Computed values

MACE-MPA-0 (machine-learned potential) predicts that Os2Co3Ge (P-3m1) has an elastic stiffness coefficient c11 of 380.7 GPa, an elastic stiffness coefficient c12 of 217.3 GPa, an elastic stiffness coefficient c13 of 153.2 GPa, an elastic stiffness coefficient c33 of 442.9 GPa and an elastic stiffness coefficient c44 of 14.96 GPa. EAM (force field) gives Ti8Fe3Ag (P4/mmm) an elastic stiffness coefficient c11 of 150.3 GPa, an elastic stiffness coefficient c12 of 95.39 GPa, an elastic stiffness coefficient c13 of 115.6 GPa, an elastic stiffness coefficient c33 of 105.5 GPa and an elastic stiffness coefficient c44 of 77.33 GPa. DFT (PBEsol) gives InGa3N3Sb (P3m1) (remark: doubtful: the cell is unstable against strain in DFT) an elastic stiffness coefficient c11 of 176.0 GPa, an elastic stiffness coefficient c12 of 68.77 GPa, an elastic stiffness coefficient c13 of 24.40 GPa, an elastic stiffness coefficient c33 of 72.19 GPa and an elastic stiffness coefficient c44 of -24.38 GPa. DFT (PBEsol) gives InGa2BN4 (R3m) (remark: doubtful: the cell is unstable against strain in DFT) an elastic stiffness coefficient c11 of -66.69 GPa, an elastic stiffness coefficient c12 of 476.4 GPa, an elastic stiffness coefficient c13 of 103.2 GPa, an elastic stiffness coefficient c33 of 466.4 GPa and an elastic stiffness coefficient c44 of 53.06 GPa. DFT (PBEsol) gives NaLiZnS2 (I-4m2) (remark: doubtful: the cell is unstable against strain in DFT) an elastic stiffness coefficient c11 of 91.32 GPa, an elastic stiffness coefficient c12 of 9.12 GPa, an elastic stiffness coefficient c13 of 12.94 GPa, an elastic stiffness coefficient c33 of 68.84 GPa and an elastic stiffness coefficient c44 of -12.20 GPa. r2SCAN meta-GGA predicts that TiFe2Ge (Fm-3m) (on the lattice of HfFe2Ge) (remark: doubtful: the run may have ended in a false, metastable or unconverged electronic or spin state) has an elastic stiffness coefficient c11 of -16.11 GPa, an elastic stiffness coefficient c12 of 217.9 GPa, an elastic stiffness coefficient c44 of -2.86 GPa and a maximum site-projected spin moment of 2.230 μ_B. PET-OMAD-S (machine-learned potential) predicts that CsTl2NbSe4 (I-42m) has an elastic stiffness coefficient c11 of 50.61 GPa, an elastic stiffness coefficient c12 of 8.62 GPa, an elastic stiffness coefficient c13 of 5.79 GPa, an elastic stiffness coefficient c33 of 30.20 GPa and an elastic stiffness coefficient c44 of 2.22 GPa. DFT (PBEsol) gives GaScO3 (R3m) (remark: doubtful: the cell is unstable against strain in DFT) an elastic stiffness coefficient c11 of 247.0 GPa, an elastic stiffness coefficient c12 of 243.1 GPa, an elastic stiffness coefficient c13 of 73.39 GPa, an elastic stiffness coefficient c33 of 279.0 GPa and an elastic stiffness coefficient c44 of 54.10 GPa.